According to rVV10, ScSb₅Te₉ (P3m1) has a lowest zone-center optical phonon frequency (negative if imaginary) of 15.61 cm⁻¹.
According to HSE06, Hg3MgTe4 (R3m) has a volume of 34.9 A^3/atom.
According to LDA, Ca₃SeO₆ (R-3) (remark: doubtful) has a conduction-band effective mass of 1.04 m_0.
Experimentally, unstrained SiC (3C, F-43m) has a smallest direct gap of 6.0 eV (298 K). Experimentally, unstrained SiC (6H, P63mc) has a hole mass of 1 m_e. At the HSE06 level, moissanite-6H (SiC) (sheared by +0.75% between the [1-100] and [11-20] axes) shows a calculated E_g (direct) of 4.136 eV, a hole effective mass (harmonic mean over directions) of 0.587 m_0, a median photon energy of the optical transitions of 8.900 eV, an E(ε) − E(0) of 0.372 meV/atom and a shear stress τ of 1.547 GPa.
At the HSE06+D3(BJ) level, P2S3 (P21/m) shows a conduction-band effective mass of 0.04 m_0.
At the rVV10 level, C₄H₅N₃Te (P-1) shows a lowest zone-center optical phonon frequency (negative if imaginary) of 36.17 cm⁻¹.
At the HSE06 level, In5P2As3 (I-4m2) shows a lattice parameter along the a axis of 4.259 Å, a unit-cell parameter c of 30.08 Å, a density ρ of 5.239 g cm⁻³, a mean nearest-neighbour distance of 2.602 Å, a minimum first-shell distance around P of 2.573 Å and a maximum distance from P to its first-shell neighbors of 2.573 Å.
At the rev-vdW-DF2 level, Sn3NbS3Se5 (P3m1) shows a volume of 24.0 A^3/atom.
According to r2SCAN, BaPb2P2O8 (R3m) has a hole effective mass (harmonic mean over directions) of 2.285 m_0.
According to LDA, Ti₄SnS₁₀ (C2/m) (remark: doubtful: the gap is so narrow that the bands may be crossed or inverted) has a calculated E_g (direct) of 0.173 eV.
According to MACE-MPA-0 (machine-learned potential), CoNi₂InSb (P-6m2) (+1.5% [1-100] uniaxial strain) has a volume of 15.7 A^3/atom.
At the r2SCAN level, HfZrMo4O16 (C2) shows a lattice parameter along the a axis of 11.50 Å, a unit-cell parameter b of 7.860 Å, a unit-cell parameter c of 7.455 Å, a density ρ of 5.304 g cm⁻³, a mean nearest-neighbour distance of 1.829 Å and a β (conventional cell) of 122.3 degrees.
At the HSE06 level, AgGaSe₂O₈ (C2/m) (+3.6% strain along [001], no Poisson relaxation) shows a calculated VBM–CBM gap of 3.49 eV.
At the r2SCAN+rVV10 level, Ta2Co2Ag (P4/mbm) shows a volume of 14.4 A^3/atom.
When BaTiO3 (Pm-3m) at ambient pressure is measured, the band gap is 3.41 eV (thermal gap from high-temperature equilibrium conductivity (above 600 C), conductivity minimum vs PO2). According to HSEsol, BaTiO₃ (Pm-3m) (P = 12 GPa) has a calculated E_g (direct) of 3.249 eV.
According to PET-MAD-S 1.6 (machine-learned potential), In₆P₄AsSb (P3m1) (under biaxial strain of -3% in the (0001) plane, other dimensions fixed) has an E(ε) − E(0) of 23.08 meV/atom and a direction-averaged in-plane stress σ_ip (positive for tension) of -4.769 GPa.